Computed values

We ran WC on Si2CN4 (space group Aea2) (+0.5% uniaxial strain along [010]) and found that its theoretical band-gap energy is 4.25 eV. We ran DFT-r2SCAN on Hf6GeSi (space group Pm-3) and found that its polycrystalline Poisson's ratio ν (Hill average) is 0.304, its longitudinal wave velocity of the polycrystalline aggregate is 3.964 km/s, its transverse acoustic velocity v_T in polycrystalline form is 2.103 km/s and its Debye temperature from elastic wave velocities is 259.5 K. When KB2AsO6 (space group R-3) (on the lattice of KB2SbO6) is calculated with DFT-r2SCAN (remark: doubtful), the conduction-band effective mass is 1.06 m0. We ran rVV10 on C12H12N2Te2 (space group P-1) (at 8 GPa) and found that its lowest zone-center optical phonon frequency (negative if imaginary) is 62.13 cm^-1. We ran DFT-r2SCAN on YOs2GeP (space group I4mm) and found that its formation energy is -0.71 eV atom⁻¹. When Te (space group P3121) (+1.8% shear strain between [11-20] and [1-100]) is calculated with DFT-PBEsol, the E(ε) − E(0) is 0.661 meV/atom and the shear stress component is 0.366 GPa. We ran PBEsol+U+D3(BJ) on YSc2ZnN (space group P4/mmm) and found that its theoretical band-gap energy is 0.00 eV. We ran HLE16 on corundum-type In2O3 (space group R-3c) (+2.25% shear strain between [1-100] and [11-20]) (remark: doubtful) and found that its hole effective mass (harmonic mean over directions) is 2.022 m0. When Sr2Pd4As3 (space group I-4m2) (at 6 GPa) is calculated with DFT-HSE06, the average DOS within approximately ±0.2 eV of the Fermi level is 0.249 states/eV per atom. We ran DFT-r2SCAN on Pt2Cu7 (space group Immm) and found that its theoretical band-gap energy is 0.00 eV. When Cu3CS4 (space group I-42m) (+1% uniaxial strain along [001]) is calculated with DFT-HSE06, the theoretical band-gap energy is 0.00 eV. When Co3IrGe4 (space group C2/m) is calculated with AM05 (remark: doubtful: it includes the strain energy of another functional's geometry), the formation energy is -0.28 eV atom⁻¹.